- α-cristobalite SiO$_2$(101) with 4.9 Q³ silanols/nm², Hf atom (in H3HfO3; bonded to 3 O, and to 2 O of the surface) of the adsorbed product of the step O-HfCl(OH)2* + H2O → O-Hf(OH)3* + HCl (earlier: HfCl4 binds at O-H and loses Cl as HCl, then H2O replaces the grafted group's Cl with OH, releasing HCl (twice)), coverage 0.61 × 10¹⁴ cm⁻²: HSE06 ΔSCF on r²SCAN+rVV10 geometries (remark: not checked against measurements; the product may have lower forms; less sure for a transition metal in a compound) Hf 4f7/2 core-level shift with respect to Hf bound to 4 Cl atoms in gaseous HfCl$_4$ -1.39 eV